formula & symmetry & case & theory & remark & highest Γ-point phonon frequency [cm⁻¹] \\
\hline
RuNiAl2 & P4/mmm & - & r2SCAN & without LO-TO splitting & 392 \\
PtAg2CuIn2 & P3m1 & - & SevenNet-0 (machine-learned potential) & without LO-TO splitting & 158 \\
ScAsO$_3$ & R3m, #160 & - & MACE-MPA-0 (machine-learned potential) & without LO-TO splitting & 696 \\
Ca$_2$InSbO$_6$ & R3, #146 & - & PBEsol & without LO-TO splitting & 700 \\
C18H10S2 & P21/c & - & r2SCAN+D3(BJ) & without LO-TO splitting & 3203 \\
Li$_2$TeBr$_6$ & R$\bar{3}$, #148 & - & MACE-MPA-0+D3(BJ) (machine-learned potential) & without LO-TO splitting & 282 \\
C$_{14}$H$_{12}$N$_2$S$_4$ & P$\bar{1}$, #2 & pressurized to 8 GPa & rVV10 & without LO-TO splitting & 3188 \\
La$_3$In$_3$Se$_2$S$_4$ & P1, #1 & - & PBEsol & without LO-TO splitting & 242 \\